Calculated properties

Cu in Fm-3m, I trapped at a vacancy, I next to 12 Cu; PBEsol on rescaled r2SCAN geometries (remark: not checked against measurements; the small cell strains the interstitial, raising its energy); binding energy of interstitial I to the vacancy (positive if they attract, without zero-point energy) 4.65 eV; binding energy of interstitial I to the vacancy (positive if they attract, with zero-point energy from r2SCAN) 4.65 eV
cubic iridium (Ir) in Fm-3m, no. 225, bound vacancy–iodine pair, I coordinated by 12 Ir; RPBE on rescaled r2SCAN geometries (remark: not checked against measurements; the small cell strains the interstitial, raising its energy); binding energy of interstitial I to the vacancy (positive if they attract, without zero-point energy) 8.94 eV; binding energy of interstitial I to the vacancy (positive if they attract, with zero-point energy from r2SCAN) 8.98 eV
cubic rhodium (Rh) in Fm-3m, no. 225, bound vacancy–iodine pair, I coordinated by 12 Rh; r2SCAN (remark: not checked against measurements; the small cell strains the interstitial, raising its energy); binding energy of interstitial I to the vacancy (positive if they attract, without zero-point energy) 7.76 eV; binding energy of interstitial I to the vacancy (positive if they attract, with zero-point energy) 7.78 eV